Simulation summary

## NiPdSb (space group F$\bar{4}$3m), Ge dopant on a Sb site (GeSb), 1/8 substitution
optB86b-vdW results
density of states within about 0.4 eV of the Fermi level: 0.681 states/eV per atom

## FeGaHfRu (space group F$\bar{4}$3m)
SevenNet-l3i5 (machine-learned potential) results
volume: 15 Å³ per atom

## Al$_5$CuTi (space group R3m)
LDA results
density of states within about 0.4 eV of the Fermi level: 0.587 states/eV per atom

## FeK$_2$O$_4$Tl (space group I$\bar{4}$), Ni dopant on a Fe site (NiFe), 1/4 substitution
r2SCAN50 results
remark: not the ground state
computed widest gap near the Fermi level: 5.490 eV
computed gap between filled and empty levels: 5.490 eV
net spin moment of the cell: 18 μB
largest spin moment on one atom: 4.307 μB

## As$_3$Se$_4$, Sb dopant on an As site (SbAs) (site 1 of 2) in a sheet, 1/12 substitution
r²SCAN results
remark: doubtful
density of states within about 0.4 eV of the Fermi level: 0.364 states/eV per atom

## (0001) FeNi$_3$ surface (space group P6$_3$/mmc), 4.0 Å thick layer
SCAN+rVV10 results
work function: 5.0 eV

## AlClS, neutral Al vacancy defect (VAl) in a sheet, 36-atom supercell, referenced to the pure elements
PBEsol results
defect formation energy: 6.3 eV

## MgTi2Mo (space group P4/mmm), (110) surface, 11.4 Å film
PBEsol results
computed band gap: 0.0 eV